According to rev-vdW-DF2, a sheet of GeSb2Se4 (R3m) (1 layer) (remark: doubtful) has an ionisation energy of 5.84 eV.
At the LDA level, the β-Ga2O3 (100) surface (C2/m) (12.1 Å film) shows an ionisation energy of 7.39 eV.
At the PBE0@PBE level, a nanosheet of ordered Sn0.75Ge0.25S2 (P2/m) (2 layers) shows an ionisation energy of 7.55 eV.
At the PBEsol level, the InBP2 (11-20) surface (R3m) (3.7 Å film) shows an ionisation energy of 5.39 eV.
At the vdW-DF2 level, a nanosheet of BiSbTe3 (C2/m) (1 layer) shows an ionisation energy of 5.24 eV.
At the PBE level, a sheet of TlInI2 (remark: doubtful) shows an ionisation energy of 4.94 eV.
According to PBEsol, the β-NaS (11-20) surface (11.2 Å film) has an ionisation energy of 4.10 eV.
At the PBE+D3(BJ) level, a sheet of SnSSe (P3m1) (5 layers) (remark: doubtful) shows an ionisation energy of 6.23 eV.
At the HSE06@PBE level, the CsCl (110) surface (Pm-3m) (16.8 Å film) shows an ionisation energy of 6.45 eV. As measured, CsCl (Pm-3m) has an ionisation energy of 7.71 eV (photoelectric threshold).
According to LDA, the ordered Na0.5Li2.5P (11-20) surface (P3m1) (10.8 Å film) has an ionisation energy of 3.63 eV.
According to rSCAN, a nanosheet of ordered TiNCl0.5Br0.5 (R3m) (2 layers) (remark: doubtful) has an ionisation energy of 5.92 eV.
According to HSE06@PBE, the InGa2P2As (010) surface (Cm) (4.0 Å film) has an ionisation energy of 5.84 eV.
According to PBEsol, the (010) surface of MgLa2TiO6 (P21/c) (8.4 Å film) has an ionisation energy of 5.88 eV.
According to r2SCAN+D3(BJ), a nanosheet of In2GaSe3 (P1) (2 layers) has an ionisation energy of 5.83 eV.
According to PBE+D3(BJ), the Cd3Se2Te (10-10) surface (P63mc) (7.6 Å film) has an ionisation energy of 5.34 eV.
According to r2SCAN+D4, the C (111) surface (Fd-3m) (12.3 Å film, hydrogen-capped) has an ionisation energy of 3.57 eV.
At the MS2 level, a sheet of InSbSTe2 (R3m) (2 layers) (remark: doubtful) shows an ionisation energy of 5.89 eV.
At the PBE+D3 level, the Sn2SiGe3 (11-20) surface (P3m1) (8.4 Å film, hydrogen-capped) shows an ionisation energy of 4.24 eV.
According to LDA, the LiAlPI (11-20) surface (R3m) (6.3 Å film) (remark: doubtful: the cells may differ in a second way, such as a distortion that only some of them made, so their differences needn't come from the stated change) has an ionisation energy of 5.03 eV.
According to PBEsol, the Si2GeN4 (010) surface (P21/m) (5.9 Å film) has an ionisation energy of 6.23 eV.
According to PBE+D3(BJ), a nanosheet of MoSSe (Imm2) (1 layer) has an ionisation energy of 5.53 eV.
According to PBEsol, a sheet of SnGeS2 has an ionisation energy of 4.64 eV.
According to PBE, the antifluorite Li2S (111) surface (Fm-3m) (13.2 Å film) has an ionisation energy of 4.64 eV.
At the rVV10 level, the beta-Si3N4 (0001) surface (P63/m) (7.3 Å film) shows an ionisation energy of 5.92 eV.
At the optB88-vdW level, the (100) surface of LiC (Immm) (9.1 Å film) shows an ionisation energy of 6.08 eV.
At the r2SCAN level, a nanosheet of ordered Mg0.5Cd0.5Cl2 (C2/m) (2 layers) shows an ionisation energy of 8.28 eV.
According to HSE06, the CuPt-ordered Ga0.5In0.5As (11-20) surface (R3m) (6.2 Å film) has an ionisation energy of 5.35 eV.
At the PBE level, the ordered Sn0.5Ge0.5Se0.5Te0.5 (010) surface (Cm) (8.4 Å film) shows an ionisation energy of 4.47 eV.
According to r2SCAN+D3(BJ), a nanosheet of InSe (R3m) (3 layers) has an ionisation energy of 5.75 eV.
At the BLYP level, the (010) surface of ScAlN2 (C2/m) (4.5 Å film) shows an ionisation energy of 3.27 eV.
At the HSE06@PBE level, the vacancy-ordered double perovskite Cs2SnCl6 (111) surface (6.0 Å film) shows an ionisation energy of 7.79 eV.
At the PBE level, the 3R-CuInO2 (11-20) surface (10.1 Å film) shows an ionisation energy of 4.62 eV.